DFT results

Na2CO3 (C2/m), +2.4% biaxial strain in the (001) plane, other dimensions held by LDA → elastic strain energy 6.387 meV atom⁻¹, mean in-plane stress σ$_∥$ (positive = tensile) 3.775 GPa
Li1 Na1 O4 Ta2 (P$\bar{3}$m1), +1.6% equibiaxial strain in (0001), other strain components zero by GGA-PBE → average nearest-neighbor distance ⟨d$_{NN}$⟩ 2.195 Å, minimum first-shell distance around Ta 2.172 Å, d$_{max}$ from Ta to its first coordination shell 2.176 Å